Calculated properties

Q: What does r2SCAN+rVV10 give for La6GeS5 (No. 12)?
A: The ρλ figure of merit along the worst transport axis is 18.6 ×10⁻¹⁶ Ω m².

Q: What does r2SCAN shifted to the HSE06 gap give for Li4SiO4 (No. 63)?
A: The direct-transition absorption onset at α = 1 × 10⁴ cm⁻¹ is 7.68 eV, the calculated E_onset − Eg is 0.33 eV, the direct-transition absorption onset at α = 10 × 10⁴ cm⁻¹ is 8.39 eV, the linear absorption coefficient (direct transitions, 589 nm) is 0.00 per μm and the theoretical maximum power conversion efficiency of a 0.5 μm thick solar cell from direct absorption is 0.0 %.

Q: What does r2SCAN give for Cs4TlPb3F12 (No. 229)?
A: The wavelength of the reflectance dip is 730 nm and the reflectance at the dip minimum is 1 %.

Q: What does r2SCAN give for LiNp2VO8 (No. 65)?
A: The magnetic moment per atom is 0.33 μB/atom.